First-principles data

Formula	Space group	Case	Functional	Remark	Result
HF-induced splitting of InCl2(H2O)-PH2 (InP model cluster) at its In–P bond under aqueous conditions	-	3 extra explicit H2O, [etchant] = 1 M, incoming ligand coordinates to the metal first	ωB97M-V/SMD//B3LYP-D4	this method missed its lab check; includes the metal's uptake of water; the metal may hold too few waters	G(reactant complex) − G(separated reactants) at 25 °C 11.1 kJ/mol; ΔG_TS1 referenced to the separate reactants (In–F bond making and H transfer, T = 25 °C) 30.4 kJ/mol; ΔG for forming the first intermediate, with the bond unbroken and a new non-water ligand on the metal, from the separate reactants at 25 °C 16.9 kJ/mol; ΔG of TS2 vs. separated reactants (H transfer, 25 °C) 66.2 kJ/mol; ΔG(IM2) relative to isolated reactants (bond unbroken, new metal-bound group other than H₂O, T = 25 °C) -0.7 kJ/mol; ΔG‡ for In-P bond cleavage via TS3 measured from the separated reactants at 25 °C 11.0 kJ/mol
Cu2O(100) slab with 5.6 bridge-bonded OH per nm² (native Cu oxide model)	-	reaction MoF6 → MoF5* + F*, in-plane cell area 1.43 nm²	optB88-vdW//r²SCAN+rVV10	not checked against measurements	E(adsorbed products) − E(separated reactants) -0.88 eV
Pbca ZrO2 doped with 6.25% Si on the cation sublattice plus 1.56% uncompensated vacancies on the O sublattice	-	fully relaxed, single Zr30Si2O63 SQS	GGA-PBEsol	not checked against measurements	shortest pseudocubic lattice parameter 5.013 Å; median of the three pseudocubic lattice parameters 5.076 Å; longest edge of the pseudocubic cell 5.226 Å
La-substituted wurtzite ZnO (cation-site fraction 8.33%) with compensating cation vacancies (cation-site fraction 4.17%)	-	zero stress, one Zn42La4O48 special quasirandom structure (SQS), single-domain	LDA	the same calculation in r2SCAN+rVV10 missed its lab check	d33 11.7 pm/V; d31 -5.7 pm/V; d15 -10.2 pm/V; effective thin-film piezoelectric constant d33,f, clamped in plane, along c 6.16 pm/V
N dangling bond (backed by two Si) with O in place of the N near the interface of Si3N4 on Si(001)	-	0.6 Å into the a-Si3N4 from interface 2	HSE	one site in one model	net spin polarization N↑ − N↓ in charge state 0 0.00 μ_B; shortest bond length of the O atom, to Si, charge state 0 1.612 Å; atomic charge of O in the intrinsic atomic orbital basis, charge state 0 -0.89 e
amorphous Ga-Zn-O with Ga:Zn = 1:1	-	Zn atom (bonded to 4 O; 3.67 Å from the defect) at an O vacancy holding one H (charge -1; as H on metal; the missing O was bonded to 1 Ga and 3 Zn; nearest metals Ga at 1.5 Å, Zn at 1.7 Å, Zn at 1.8 Å, Zn at 2.0 Å and Ga at 3.3 Å)	r²SCAN	such values missed their lab check; a learned potential made the glass; metals trap two of the electrons, and in HSE06 such forms are almost never as stable as charge +1; the sign means little, as η is near 1	electric quadrupole interaction constant C_Q(⁶⁷Zn) -20.7 MHz; ηQ 0.95
amorphous In-Ga-Zn-O (In:Ga:Zn = 4:1:1)	-	O atom (bonded to 3 In and 1 Zn; 3.91 Å from the defect) at interstitial H (charge -1; as a hydroxyl; nearest metals Zn at 2.5 Å, In at 2.8 Å, In at 2.8 Å, Ga at 3.0 Å and Ga at 3.1 Å)	LAK on r²SCAN geometries	such values missed their lab check; a learned potential made the glass; it may ionize in a larger cell; metals trap two of the electrons, and in HSE06 such forms are almost never as stable as charge +1	¹⁷O quadrupolar coupling constant C_Q -2.11 MHz
wurtzite-phase Al0.67Sc0.33N(0001) layer between two aluminum (111) contacts held at the same potential	-	8 cation planes thick, ordered alloy with zigzag chains of the rarer cation, fcc Al strained to fit the film, abrupt single-domain model, with 1/3 N removed for each outermost cation at its top interface, polarized away from the top interface	r²SCAN+rVV10	not checked against measurements	out-of-plane electric field in the film (negative when opposite to the polarization) 2.0 MV/cm
WSi2	I4/mmm	antisite disorder, long-range order parameter 0.50, where 1 is ordered and 0 random	r²SCAN on PBEsol geometries	the lattice partly rebuilt itself on relaxing; a cell changed shape, which a film might not allow	g(EF), electronic density of states per atom at the Fermi level 0.32 states/(eV atom); excess energy per atom over the defect-free crystal 0.458 eV per atom
molybdenum (Mo)	Im-3m	isolated [111] nanowire with a diameter of 1.18 nm, made, 19 atoms per unit cell, T = 300 K, transport along the wire axis	PBEsol on rescaled r²SCAN geometries	not checked against measurements	ballistic conductance at E − EF = -0.2 eV 16.8 G₀; ballistic conductance at E − EF = -0.1 eV 17.7 G₀; ballistic conductance at E − EF = +0.1 eV 20.0 G₀; ballistic conductance at E − EF = +0.2 eV 24.8 G₀
the gas-phase reaction GeCl3(OtBu) → GeCl3(OH) + Me2C=CH2	-	-	r²SCAN-D4//PBE0-D3(BJ)	not checked against measurements	enthalpy of reaction at 298 K 65.6 kJ/mol
a-Al2O3 with a surface OH coverage of 7.2 per nm²	-	reaction SiMe3(OMe) → SiMe3* + OMe* (SiMe3(OMe) = methoxytrimethylsilane), in-plane cell area 1.11 nm²	r²SCAN+rVV10	not checked against measurements; one patch of a glass that a learned potential made; the product is barely a minimum; the slab has a lower form	E(adsorbed products) − E(separated reactants) -0.08 eV
Al(C2H5)3F* + RhF5* → Al(C2H5)2F* + Rh(C2H5)F5* on RhAl(110) (Al/Rh termination)	-	-	harmonic transition-state theory on optB88-vdW//rev-vdW-DF2	the same calculation in rev-vdW-DF2 missed its lab check on barriers; a bond is so stretched that an adsorbate may be little more than its pieces; the barrier may be far too high, as the path may not begin at the reactant's lowest pose; the path may not begin at the reactant's pose; only an estimate, as no saddle converged; a reactant or product has no intact minimum	log10 of the forward reaction rate per site in s⁻¹ at unit coverages and 200 °C -5.7; log10 of the forward reaction rate per site in s⁻¹ at unit coverages and 300 °C -2.4; log10 of the forward reaction rate per site in s⁻¹ at unit coverages and 400 °C -0.1
SiH2Cl2 on substrate-free monolayer h-BN	-	molecularly adsorbed at 0.74 per nm²	rev-vdW-DF2//r²SCAN+rVV10	not checked against measurements	energy of adsorption, negative when adsorption is favorable -0.30 eV
threefold-coordinated C atom on a top-layer Si site (three C neighbors, one dangling bond) near the polar 4H-SiC/SiO2 interface in model 4	-	0.9 Å into the 4H-SiC from interface 1, the Si face, (0001), of 4H-SiC against SiO2, total charge 0, reaction: C-H + H′2 → C-H′ + HH′	r²SCAN	one path at one site in one model; the same calculation in HSE06 missed its lab check	ETS − EIS 4.19 eV; reverse barrier 4.19 eV; energy of the final state relative to the initial state 0.00 eV
an isolated pair of neutral S and Pd atoms	-	lowest electronic state found, relative to the separate atoms	scalar-relativistic Hartree-Fock	not checked against measurements	interatomic potential at 2 Å -0.517 eV
gaseous GaMe(OtBu)⁻	-	anion of: (tert-butoxo)(methyl)gallium	ωB97M-V//ωB97X-D3(BJ)	-	ground-state 2S + 1 value 1
the reaction PF* → F* + P* on Si-terminated NiSi2(111)	-	-	r²SCAN+rVV10//rev-vdW-DF2	not checked against measurements	reaction energy relative to isolated adsorbed species, without coadsorbate interactions -1.92 eV
the gas-phase protolysis Ir(EtCp)(cod) + N2H4 → Ir(NH2NH)(cod) + EtCpH	-	EtCpH: 1-ethylcyclopentadiene, cod: 1,5-cyclooctadiene	PW6B95-D3(BJ)//ωB97X-D3(BJ)	the same calculation in ωB97M-V missed its lab check on activation energies; the saddle lies below the separated products	activation enthalpy ΔH‡ at 298 K for the singlet pathway from isolated reactants 129.4 kJ/mol
vacant Si site near the interface between a pseudomorphic Si0.75Ge0.25 layer and its Si(001) substrate	-	2.1 Å into the Si0.75Ge0.25 from interface 1, site bonded to 4 Si	HISS	one site in one model; a nearby site is lower; a lower state of another sort isn't counted; the same calculation in HSE06 missed its lab check	(+1/0) charge transition level above the VBM of Si0.75Ge0.25 0.04 eV; (0/-1) charge transition level above the VBM of Si0.75Ge0.25 0.69 eV
pseudomorphic Al overlayer on Ta(110)	-	-	rev-vdW-DF2	the same calculation in r2SCAN+rVV10 missed its lab check on wetting	wetting energy per atom for monolayer 1 (relative to unstrained bulk metal, negative if wetting is favorable) -0.76 eV; ΔE per atom for adding monolayer 2 from unstrained bulk metal -0.11 eV; ΔE per atom for adding monolayer 3 from unstrained bulk metal 0.04 eV; change in surface energy on adding the first monolayer, relative to the bulk metal -1.59 J/m^2; Eb(1 ML) = (E_slab + N E_atom − EML/slab)/N 4.11 eV; first-monolayer subsurface energy relative to the surface overlayer, per atom (negative if burial is favoured) 0.70 eV
the gas-phase ion-pair formation e⁻ + NiHF → NiF⁺ + H⁻ + e⁻	-	-	CCSD(T)//ωB97X-D3(BJ)	not checked against measurements	0 K thermochemical threshold energy 11.29 eV
β-Si3N4(0001) surface with 6.0 OH/nm² and 6.0 NH/nm²	-	ordered monolayer of the silanetriol C6H8O3Si (O-H* + R-Si(OH)3 → O-Si(OH)2R* + H2O, R = phenyl)	BEEF-vdW on rev-vdW-DF2 geometries	this kind of calculation missed its lab check; the silanes aren't cross-linked	preferred areal density based on per-molecule energy (2 versus 4) 2.00 molecules/nm²
low-density amorphous structure of InGaZnO4 at 4.75 grams per cubic centimetre	-	Ga atom (neighbours O at 1.83, 1.92, 1.92 and 2.06 Å; H at 1.71 Å; nearest metal Zn at 2.89 Å; 1.71 Å from the defect) at interstitial H (charge -1; as H on metal; nearest metals Ga at 1.7 Å, In at 2.0 Å, In at 2.4 Å, In at 3.2 Å and Ga at 3.4 Å)	r²SCAN ΔSCF	not checked against measurements; a learned potential made the glass; usually not the lowest form at this charge; without the cell's charged background, about 0.2 eV higher per unit of positive charge	Ga 2p core-level binding energy shift relative to the Ga average in the defect-free film -0.30 eV
clean (100)-oriented TiN surface	-	MoF6 adsorbed on a full inhibitor layer of acetic acid (bound by AcOH → C2H3O2* + ½ H2; 5.6 per nm²), in-plane cell area 1.78 nm²	optB88-vdW//r²SCAN+rVV10	not checked against measurements; its electronic state is in doubt; the adsorbed precursor is ionized, so this holds only at about one per cell	adsorption energy for molecular (undissociated) adsorption, negative if favorable -1.64 eV
gaseous SnCl3(OMe2)	-	name: trichloro(dimethyl ether)tin	ωB97M-V//ωB97X-D3(BJ)	not checked against measurements	electron affinity (adiabatic, anion in loosely held pieces) 3.89 eV
intermetallic Ni2In3	P-3m1	orientation-averaged, single crystal, diffuse surface scattering (p = 0)	r²SCAN + SOC + a Boltzmann size-effect model	not checked against measurements; its bulk resistivity comes from a calculation that missed its lab check	thin-film resistivity at 295 K and 5 nm thickness 21.5 μΩ cm; thin-film resistivity at 295 K and 10 nm thickness 15.0 μΩ cm; thin-film resistivity at 295 K and 20 nm thickness 11.4 μΩ cm; thin-film resistivity at 295 K and 50 nm thickness 8.99 μΩ cm
diffusion of the Ni vacancy along the (110) twin boundary in MnP-type NiSi	-	-	RPBE	not checked against measurements	Em along [001] 1.67 eV; Em along [1-10] 1.67 eV; minimum migration barrier over directions, relative to the bulk value -0.15 eV; migration barrier in the easiest direction minus the bulk's, plus the segregation energy -0.55 eV
H_i defect in amorphous In-Ga-Zn oxide, cation ratio In:Ga:Zn = 4:2:3	-	model 3 (168 atoms/cell), Fermi level at EC, reservoir ½H2	HSE	a learned potential made the glass; not checked against measurements	E_form (q = +1, most stable site) -1.34 eV; formation energy at the energetically preferred site for net charge -1, taking only the hydride form for the -1 state -0.10 eV
SiF3–CH3 + HF (aqueous Si–C cleavage, low-k organosilicate cluster model)	-	associative pathway, 2 additional explicit waters, etchant concentration 1 mol/L	r²SCAN-D4/SMD//B3LYP-D4	this method missed its lab check	Gibbs free energy barrier at 25 °C (largest rise from the reactants or any preceding minimum) 122.7 kJ/mol; log10 of the Eyring rate constant per bond (s⁻¹) at 25 °C and 1 M etchant -8.7
Si0.5Ge0.5(100)-(2×1), one H per dimer atom, with 0.8 H per nm² then replaced by F	-	1.23 nm² slab cell	r²SCAN+rVV10	one random arrangement of the alloy; this method missed its lab check on level shifts	valence band maximum of the slab's upper half relative to vacuum -5.21 eV; E_CBM − E_vac for the slab's top half -3.79 eV
NO adsorbed on Ir(111)	-	slab cell with a surface area of 1.03 nm²	r²SCAN+rVV10//rev-vdW-DF2	lies above a mixture of thinner and denser layers in rev-vdW-DF2	integral adsorption energy per adsorbate at 12.6 nm⁻² (negative if bound) -1.92 eV; integral adsorption energy per adsorbate at 13.6 nm⁻² (negative if bound) -1.77 eV